Simulation summary

TiO₂:Sn (rutile, 5 Sn_Ti in 8 f.u.), one quasi-random cell, stress-free, space group Imm2, the ideal rutile cell's axes a ≤ b
functional: PBEsol on r²SCAN+rVV10 geometries
remark: not checked against measurements
mean Born effective charge of O along a: -2.40 e
mean Born effective charge of O along b: -2.40 e
mean Born effective charge of O along c: -2.79 e

orthorhombic CoW₂B₂ (Immm, no. 71)
functional: LAK
remark: not checked against measurements
product ρλ of resistivity and mean free path (constant mean free path, along a): 10.3 ×10⁻¹⁶ Ω m²
product ρλ of resistivity and mean free path (constant mean free path, along b): 7.98 ×10⁻¹⁶ Ω m²
product ρλ of resistivity and mean free path (constant mean free path, along c): 15.0 ×10⁻¹⁶ Ω m²
product ρλ of resistivity and mean free path (constant mean free path, averaged over directions): 10.4 ×10⁻¹⁶ Ω m²

tetragonal HfSiO₄ (I4₁/amd, no. 141), Si monovacancy, charge -1, spin 1/2, about C1 symmetry, nucleus: O with 1 O at 1.31 Å and 2 Hf at 2.17 to 2.30 Å, 1.31 Å from the atom with the most spin
functional: PBEsol on HSE06 geometries
isotropic ¹⁷O hyperfine coupling a: -11.0 MHz
axial ¹⁷O hyperfine coupling b (A∥ = a + 2b): -48.1 MHz
quadrupole coupling eQVzz/h of ¹⁷O: -12.8 MHz
net spin on the atom (in its Voronoi cell): 0.282 electrons

Ruddlesden–Popper (RP) compound Ca₃Hf₂O₇, (001) film at 0% biaxial strain, space group Cmc21, the ideal Ruddlesden-Popper cell's axes a ≤ b
functional: PBEsol on r²SCAN+rVV10 geometries
remark: not checked against measurements
mean Born effective charge of O along a: -2.60 e
mean Born effective charge of O along b: -2.60 e
mean Born effective charge of O along c: -2.52 e

the gas-phase reaction LaCl2(OH) → LaCl2 + OH
functional: CCSD(T)//PBE0-D3(BJ)
remark: not checked against measurements
bond dissociation enthalpy at 298 K: 533.9 kJ/mol

the gas-phase dissociative electron attachment e⁻ + HfCl(OH) → HfCl + OH⁻
functional: r²SCAN-D4//ωB97X-D3(BJ)
remark: not checked against measurements; the spin-orbit correction may lower a closed shell slightly too much
thermochemical threshold energy at 0 K: 4.17 eV

As substituting for one Al atom in the top layer of Al/Co-terminated CoAl(110)
functional: rev-vdW-DF2
height of As above the clean surface's top atoms: 0.09 Å
displacement of As from the lattice site: 0.09 Å
distance from As to the nearest Co: 2.40 Å
distance from As to the nearest Al: 2.87 Å
Bader charge of As: -0.35 e
largest displacement of a host atom: 0.08 Å

amorphous multicomponent oxide with In, Ga and Zn cations in a mole ratio of 2:1:3, Zn atom (bonded to 4 O; 3.72 Å from the defect) at interstitial H (charge +1; as a hydroxyl; nearest metals Zn at 2.4 Å, Zn at 2.4 Å, In at 2.7 Å, In at 2.8 Å and In at 2.8 Å)
functional: LAK on r²SCAN geometries
remark: such values missed their lab check; a learned potential made the glass
quadrupole coupling C_Q of ⁶⁷Zn: -20.3 MHz

clean 2×1-reconstructed Si(001) surface, band of the bend of SiH bonded to three Si (2 modes per cell) at the reacting site after the step GeH4(g) → GeH3* + H* (at neighbouring atoms of two dimers in one row (bare Si and bare Ge)), 2.4 nm² cell
functional: rev-vdW-DF2
remark: not checked against measurements; the product may have lower forms
infrared intensity (per cell, field normal to the surface): 0.0 km/mol

parallel-aligned InSe homobilayer with AbbA-BccB stacking order, sites lettered from the bottom, anions in capitals
functional: HSE06 on r²SCAN+rVV10 geometries
remark: not checked against measurements
valence band maximum relative to the vacuum above (at 0.15 of the way from Γ to K): -6.158 eV
share of the valence band maximum on layer 1 from the bottom: 50 %
share of the valence band maximum on layer 2 from the bottom: 50 %
conduction band minimum relative to the vacuum above (at Γ): -4.288 eV
share of the conduction band minimum on layer 1 from the bottom: 48 %
share of the conduction band minimum on layer 2 from the bottom: 52 %

rhombohedral Sb₂Te₃ (R3̄m, no. 166), P on the Te site, on the 6c site with 3 Sb neighbours at a mean 3.00 Å, with the pure elements as reservoirs
functional: rev-vdW-DF2 with HSE06 band edges
remark: an unsure finite-size correction; not checked against measurements
formation energy with Fermi level in mid gap: 0.53 eV
most stable charge with Fermi level in mid gap: -1 e

aqueous reaction H2O + Al(OH)2(OAl(OH)2(H2O))(H2O) → Al(OH)3(H2O) + Al(OH)3(H2O), undissociated molecules at 1 mol/L in pure water, no explicit solvent
functional: r²SCAN-D4/SMD//B3LYP-D4
remark: checked against only a few measurements
Gibbs energy of reaction at 25 °C: 42.8 kJ/mol

one adsorbed Mo atom on an Zr(0001) substrate
functional: transition-state theory on r²SCAN+rVV10 with PBEsol's prefactor
remark: this method missed its lab check on barriers; functionals disagree on its spin; the slab's magnetism may be an artefact; only a scale, as the barrier is under 3 kT
rate per path of hopping in the easiest direction (400 °C): 1.4e+11 s⁻¹

Mn at the Σ5 (210)[001] symmetric tilt grain boundary of Ir (fcc), substituting for Ir, 6.05 solute atoms per nm²
functional: r2SCAN
shortest Mn-Ir distance: 2.81 Å
Bader charge of the Mn solute: 1.04 e
expansion normal to the boundary, relative to the clean one: 0.10 Å
magnetic moment of the Mn solute: 4.04 μB

EI fragmentation Al(SiH₃)₂ + e⁻ → [SiH₃]⁺ + Al(SiH₃) + 2e⁻ (gas phase)
functional: ωB97M-V//ωB97X-D3(BJ)
remark: not checked against measurements
thermochemical threshold energy at 0 K: 9.52 eV

wurtzite AlN (P63mc), As on Al's site, charge -2, atom: As with 3 N at 2.02 to 2.50 Å, part of the defect
functional: r2SCAN
Bader charge of As (ground state): 0.20 e

clean Ru(0001), C atom (in CH2; bonded to 2 H, and to 3 Ru of the surface) of the adsorbed product of the step Me* → CH2* + H* (earlier: Me is adsorbed alone), coverage 0.99 per nm²
functional: r²SCAN+rVV10
remark: the product may have lower forms
shortest bond length C-H: 1.10 Å
longest bond length C-H: 1.22 Å
shortest bond length C-Ru (to the surface): 2.06 Å
longest bond length C-Ru (to the surface): 2.14 Å
height above the adsorbate-free surface's top heavy atom: 1.4 Å

beta-Si₃N₄ (P6₃/m, no. 176), Si antisite on the N site next to interstitial H, charge +1, spin 1/2, on the N site with 3 Si at a mean 1.74 Å, about Cs symmetry, nucleus: N with 3 Si at 1.75 to 1.77 Å, 2.57 Å from the atom with the most spin, mean of 2 alike
functional: PBEsol on HSE06 geometries
remark: this charge is never the stable one
isotropic ¹⁴N hyperfine coupling a: 22.8 MHz
axial ¹⁴N hyperfine coupling b (A∥ = a + 2b): 6.03 MHz
quadrupole coupling eQVzz/h of ¹⁴N: -1.68 MHz
net spin on the atom (in its Voronoi cell): 0.121 electrons

the gas-phase dissociative ionization e⁻ + SnMe2(iPr) → SnMe2⁺ + iPr + 2 e⁻
functional: PBE0-D3(BJ)//ωB97X-D3(BJ)
remark: not checked against measurements
thermochemical threshold energy at 0 K: 8.88 eV

Si₂H₆ on hydroxylated wz-ZnO(101̄0) (3.0 terminal OH, 3.0 bridging OH, 3.0 H₂O per nm²), coverage 0.75 per nm², reacted: split into SiH3 (on O) and SiOH4 (with OH from the surface, unbound), 1 Si-Si bond opened
functional: r²SCAN+rVV10
remark: not checked against measurements; electrons probably enter the slab's conduction band, so it's sensitive to the cell and method; other products may be lower
reactive adsorption energy from the gas (negative if exothermic): -0.20 eV

single F adatom on a freestanding 1T-ZrSe₂ monolayer
functional: r²SCAN+rVV10
remark: a shallow level, mostly set by the cell's size; depends on the cell's size; such values missed their lab check
transition level above valence band (0/-1): 0.16 eV
transition level below conduction band (0/-1): 0.69 eV
transition level relative to the vacuum level (0/-1): -5.83 eV

clean Mo(110), pyrrole adsorbed, 1.12 nm² cell
functional: r²SCAN+rVV10
change in the cell's dipole moment on adsorption (positive if its positive end points outward): 0.57 e Å
change in work function on adsorption: -0.95 eV
zero-point correction to the adsorption energy: -0.04 eV
harmonic entropy of adsorption (250 °C, 1 bar): -196 J/(mol K)

polar orthorhombic Hf₀.₅Zr₀.₅O₂ (space group Pca2_1) with 6.25% of the cations replaced by Lu and 6.25% by Ta, stress-free, one quasi-random Hf14Zr14Lu2Ta2O64 cell, single domain, axis 1 the long one and 3 along the polarization as counted from fluorite
functional: HSE06
remark: not checked against measurements
elastic constant C11: 355 GPa
elastic constant C22: 407 GPa
elastic constant C33: 398 GPa
elastic constant C23: 130 GPa
elastic constant C13: 102 GPa
elastic constant C12: 136 GPa

unsupported (001) nanosheet comprising 6 cationic layers of orthorhombic Pca21-Hf₀.₅Zr₀.₅O₂, polar axis c, Hf and Zr in alternate planes, 1×2 cell, with 2 × (OH⁻ added on the positive face and H⁺ added on the negative face), doped with 1 Sr for Hf and 1 O vacancy per 53 Å² cell, dopants in the outermost cation layer at the polarization's negative face
functional: r²SCAN+rVV10
remark: not checked against measurements; sensitive to the arrangement of H; the k-mesh can miss a band edge
ionisation energy (polarization's positive face): 6.74 eV
ionisation energy (polarization's negative face): 6.53 eV
electron affinity (polarization's positive face): 2.64 eV
electron affinity (polarization's negative face): 2.43 eV
calculated band gap (counting any surface states): 4.10 eV